First-principles data

gas-phase reaction [Cd(OH)2]2 → 2 Cd(OH)2 by CCSD(T)//PBE0-D3(BJ) (remark: not checked against measurements; a structure keeps a stray imaginary mode) => dissociation enthalpy at 298 K 142.8 kJ/mol
the aqueous equilibrium [Co(H2O)6]²⁺ + C2H3O3⁻ ⇌ [Co(C2H3O3)(H2O)4]⁺ + 2 H2O, ligand, in any protonation state: glycolate by ωB97M-V/C-PCM//B3LYP-D4 with no outer waters (remark: the same calculation in ωB97M-V/SMD missed its lab check) => log10 of the binding constant at 25 °C 8.8
hexafluoroacetylacetone (enol) adsorbed on AlN(0001), with NH2 on three in four of the top Al atoms and NH3 on the rest, coverage 1.00 per nm², intact by r2SCAN+rVV10 (remark: the slab has an unscreened polarization field; at best metastable, as a reacted form is lower in r2SCAN+rVV10) => shortest nonbonded distance from adsorbate F to surface H 2.35 Å
monoclinic (P21/c) ZrO2 with Al on 6.25% of the cation sites and Ta on 6.25% of the cation sites, clamped to the polar phase's (001) plane at 0% biaxial strain, in its own lowest orientation, one quasi-random Zr28Al2Ta2O64 cell by LDA (remark: not checked against measurements) => mean static permittivity (at fixed strain) 20.1, static permittivity normal to the film (at fixed strain, with its long axis along the film's normal and its twofold axis in the film's plane) 16.5, mean optical permittivity 5.30, lowest principal static permittivity (at fixed strain) 16.4, middle principal static permittivity (at fixed strain) 21.6, highest principal static permittivity (at fixed strain) 22.2
amorphous Al$_2$O$_3$ film surface with an areal OH density of 7.2/nm², H2O adsorbed on a full inhibitor layer of ethanol (bound by EtOH + OH* → C2H5O* + H2O; 5.4 per nm²), 1.11 nm² cell by transition-state theory on rev-vdW-DF2//r2SCAN+rVV10 (remark: r2SCAN+rVV10 missed its lab check on layers' densities and losses; one patch of a glass that a learned potential made; the reference surface relaxed to a lower form; the slab has a lower form) => Arrhenius activation energy of molecular desorption (250 °C) 0.66 eV, log10 of the rate constant of molecular desorption in s⁻¹ (150 °C) 8.3, log10 of the rate constant of molecular desorption in s⁻¹ (250 °C) 9.8, log10 of the rate constant of molecular desorption in s⁻¹ (350 °C) 10.8, log10 of the rate constant of molecular desorption in s⁻¹ (450 °C) 11.5
α-PbO2-type TiO2 with 4 In for Ti and 4 Ta for Ti in 8 formula units, lowest arrangement found, stress-free, space group P2/c by HSE06 on r2SCAN+rVV10 geometries (remark: not checked against measurements; the α-PbO2-type cell's phonons weren't tested) => calculated band gap 5.46 eV
the reaction CH3CH2CH2CH2* → CH3CH2CH2CH* + H* on Si-terminated CoSi2(111) by rev-vdW-DF2 (remark: not checked against measurements) => reaction energy (each species adsorbed separately) 0.21 eV
the Pt adatom on Al-terminated fluorite PtAl2(111), ideal cut, lowest-energy termination by r2SCAN (remark: not checked against measurements; a lower form of the defect may exist) => Vineyard attempt frequency 12 THz, magnitude of the saddle's imaginary frequency 0.9 THz
amorphous Ga$_2$O$_3$ (a-Ga$_2$O$_3$), O atom (bonded to 3 Ga; 2.71 Å from the defect) at interstitial H (charge +1; as a hydroxyl; nearest metals Ga at 2.5 Å, Ga at 2.6 Å, Ga at 2.6 Å, Ga at 3.2 Å and Ga at 3.3 Å) by HSE06 on r2SCAN geometries (remark: such values missed their lab check; a learned potential made the glass) => quadrupole coupling C_Q of ¹⁷O 6.18 MHz
isolated neutral H–Ru atom pair, lowest electronic state found, relative to the separate atoms by scalar-relativistic PBE0 (remark: not checked against measurements) => interaction energy (0.05 Å apart) 8339.5 eV, interaction energy (0.07 Å apart) 5215.9 eV, interaction energy (0.1 Å apart) 3046.5 eV, interaction energy (0.125 Å apart) 2109.4 eV, interaction energy (0.15 Å apart) 1530.0 eV, interaction energy (0.2 Å apart) 894.9 eV
gas-phase protolysis RuCp2 + N2H4 → Ru(NH2NH)Cp + CpH by ωB97X-D3(BJ) => activation entropy at 298 K and 1 bar (from separated reactants, singlet path) -157.9 J/(mol K), zero-point contribution to the activation enthalpy (from separated reactants, singlet path) -9.6 kJ/mol
2H-WSe$_2$:Nb (P63/mmc, 12.5% W-site substitution, [Nb] = 2.0×10²¹ cm⁻³), bulk layered crystal, periodic array of neutral dopants, at the undoped r2SCAN+rVV10 lattice, no spin-orbit coupling by TASK on r2SCAN+rVV10 geometries (remark: the same calculation in HSE06 missed its lab check; the sampled k-points may miss some valleys) => optical effective mass (undoped host with as many holes in jellium) 0.873 m_e, unscreened plasma energy (undoped host with as many holes in jellium) 1.78 eV
Fe-doped monoclinic ZrO$_2$ (P21/c) with Fe on 18.8% of cation sites and charge-compensating vacancies on 4.69% of O sites, stress-free, one quasi-random Zr26Fe6O61 cell by LDA (remark: not checked against measurements; an electronic state is unsure) => shortest edge of the pseudocubic cell 5.077 Å, middle edge of the pseudocubic cell 5.108 Å, longest edge of the pseudocubic cell 5.238 Å
germanium-I, substitutional Sb dopant, in the growth that favours it most, with chemical potentials relative to the elements of 0 eV for Sb and 0 eV for Ge by r2SCAN with HSE06 band edges + a hydrogenic model with r2SCAN's band mass (remark: an unsure finite-size correction; not checked against measurements) => formation energy with Fermi level at valence band top (charge 0) 1.09 eV
gas-phase dissociative ionization e⁻ + GaMe3(CO) → GaMe3⁺ + CO + 2 e⁻ by B2GP-PLYP-D3(BJ)//ωB97X-D3(BJ) (remark: not checked against measurements) => thermochemical threshold energy at 0 K 8.71 eV
gaseous SiFBr3, name: tribromofluorosilane by CCSD(T)//ωB97X-D3(BJ) (remark: not checked against measurements) => adiabatic electron affinity 1.00 eV, anion vertical detachment energy 2.76 eV
Si dangling bond (backed by two Ge and one Si) with Al in place of the Si near the interface of HfO2/SiO2 on Si0.75Ge0.25(001) strained to Si, 0.6 Å into the Si0.75Ge0.25 from interface 4, the lower (001) face of Si0.75Ge0.25 against SiO2 by HSE06 (remark: one site in one model; one charge is only metastable; the defect moves or rebonds away from this site; this method missed its lab check) => transition level above valence band of Si0.75Ge0.25 (-1/-2) -0.44 eV
adsorbed H$_2$O on a bare monoclinic HfO$_2$ (001) surface, coverage 0.95 per nm², intact by HSE06-D3//r2SCAN+rVV10 (remark: the surface is metastable, as it has a lower form; at best metastable, as a reacted form is lower in r2SCAN+rVV10) => adsorption energy (negative if bound) -1.51 eV
one H2 molecule on free-standing monolayer h-BN with a single N vacancy, the relaxed defect's two sides differ, and one is called the upper by rev-vdW-DF2 on r2SCAN+rVV10 geometries (remark: r2SCAN+rVV10 missed its lab check on the few such cases measured; one such state, which may not be the lowest) => energy relative to the free gas (dissociated and chemisorbed) -1.32 eV
Si(100)-2×1 surface saturated with H–Si–Si–NH$_2$ dimers, all oriented the same way within a row, Cl atom (no bond to the surface; accepting 2 H bonds from N) of reacted Cl2 (split into Cl (on Si) and Cl (with no bond to the surface)), coverage 0.85 per nm² by r2SCAN on r2SCAN+rVV10 geometries (remark: other products may be lower) => Bader charge of Cl (ground state) -0.76 e, Bader charge of Cl (with the core hole, counting its charge) 0.01 e, adsorbate's gain of Bader electrons with the core hole (which overstates the charge transfer) 0.23
gas-phase electron-impact dissociative ionization GeH$_2$(NH$_3$) + e⁻ → GeH$_2$⁺ (weakly bound complex) + NH$_3$ + 2e⁻ by CCSD(T)//ωB97X-D3(BJ) (remark: not checked against measurements) => thermochemical threshold energy at 0 K 9.76 eV
WOCl$_4$/W(110), clean surface, coverage 0.88 per nm², intact by rev-vdW-DF2 (remark: partly dissociated, with a bond stretched by over 18%; at best metastable, as a reacted form is lower in r2SCAN+rVV10) => shortest bond from adsorbate W to surface W 2.64 Å
adsorbate-free β-Si$_3$N$_4$(0001), O atom (bonded to 2 Si of the surface) of adsorbed atomic O, coverage 0.67 per nm² by HSE06 ΔSCF on r2SCAN+rVV10 geometries (remark: its lab check passed, but had no case like this; the surface is metastable, as it has a lower form; a bond of the surface opens) => core-level O 1s binding energy (from the vacuum level of the adsorbate-free surface, calibrated to one measured line) 537.21 eV
ZnO (P63mc) with Sb on 2.08% of the Zn sites (8.8×10²⁰ cm⁻³), periodic array of neutral dopants, at the undoped r2SCAN lattice, site symmetry 3m, no spin-orbit coupling by HSE06 on r2SCAN geometries (remark: this method missed its lab check; another form is close in energy, and other methods may prefer it) => calculated change in the band gap (undoped host with as many electrons in jellium) -0.105 eV, rise of the absorption edge (undoped host with as many electrons in jellium) 1.056 eV, optical effective mass (undoped host with as many electrons in jellium) 0.411 m_e, unscreened plasma energy (undoped host with as many electrons in jellium) 1.72 eV
amorphous InGaZnO$_4$ generated with a cooling rate of 270 K/ps, O atom (bonded to 2 In, 1 Ga and 1 Zn; 2.75 Å from the defect) at interstitial H (charge -1; as H on metal; nearest metals Zn at 1.6 Å, Ga at 2.4 Å, Ga at 2.6 Å, Zn at 3.3 Å and Zn at 3.4 Å) by LAK on r2SCAN geometries (remark: such values missed their lab check; a learned potential made the glass; usually not the lowest form at this charge; includes a lasting rearrangement of the glass) => quadrupole coupling C_Q of ¹⁷O -1.32 MHz
epitaxial Ta strained to the in-plane lattice of Pt(111) by PBEsol (remark: the same calculation in r2SCAN+rVV10 missed its lab check on wetting) => energy per atom to add monolayer 1 from the unstrained bulk metal (negative if it wets) -0.03 eV, energy per atom to add monolayer 2 from the unstrained bulk metal -0.03 eV, energy per atom to add monolayer 3 from the unstrained bulk metal 0.27 eV, change in surface energy from the first monolayer, against the bulk metal -0.07 J/m², binding energy per atom of the first monolayer against free atoms (positive if bound) 8.96 eV, energy per atom to bury the first monolayer under the substrate's top layer -1.42 eV
the gas-phase dissociative electron attachment e⁻ + TeH(CF3) → TeH + CF3⁻ by CCSD(T)//ωB97X-D3(BJ) (remark: not checked against measurements) => thermochemical threshold energy at 0 K 0.38 eV
the aqueous cleavage of the Si-H bond of Si(GeH3)F2-H (a cluster model of SiGe) by HF, 3 further explicit waters, etchant at 1 mol/L, associative path by ωB97M-V/SMD//B3LYP-D4 (remark: this method missed its lab check; in ωB97M-V/SMD it lies below a neighboring minimum, so is no barrier from that side) => Gibbs energy of the first transition state relative to the separated reactants (Si-F forms and H transfer, 25 °C) 24.9 kJ/mol
short-circuited Ir(001)/wurtzite AlN(0001)/Ir(001) capacitor, 8 cation planes thick, fcc Ir strained to fit the film, abrupt single-domain model by LDA on r2SCAN+rVV10 geometries (remark: the same calculation in r2SCAN+rVV10 missed its lab check; includes any change in the interface's bonding) => change in the electron barrier on polarization switching (pointing away from the electrode minus toward it) -0.47 eV
reaction of HF with Si(OH)$_3$–OSiH$_3$ (model compound for SiO$_2$) that cleaves the Si–O linkage in aqueous solution, 4 further explicit waters, etchant at 1 mol/L, associative path by B3LYP-D4/C-PCM (remark: this method missed its lab check) => Gibbs energy rise at 25 °C (between the two points that set ωB97M-V's barrier) 59.8 kJ/mol
tetragonal (P42/nmc) Hf$_{0.5}$Zr$_{0.5}$O$_2$:Lu with Lu at a cation-site fraction of 12.5% and compensating V_O at an O-site fraction of 3.12%, stress-free, one quasi-random Hf14Zr14Lu4O62 cell by LDA (remark: the same calculation in r2SCAN+rVV10 missed its lab check) => energy relative to the polar Pca21 phase -24.4 meV per formula unit
COH adsorbed on RhAl(110) exposing both Al and Rh atoms by rev-vdW-DF2 => shortest bond from adsorbate C to surface Rh 1.96 Å, C-O bond length within the adsorbate 1.31 Å, O-H bond length within the adsorbate 0.98 Å